Calculated properties

Al6BrFNa4O24Si6Tl4 (R3), (02-21) slab by r2SCAN -> surface energy γ 1.1 J m⁻²
wurtzite BeSe by r2SCAN -> D_calc 4.24 g/cm^3, energy above the convex hull of competing phases 7 meV/atom, cohesive energy 4.09 eV atom⁻¹; vs observed: BeSe (F-43m): cohesive energy 725 kJ/mol (heats of formation); BeSe (sphalerite, F-43m): density 4.315 g/cm³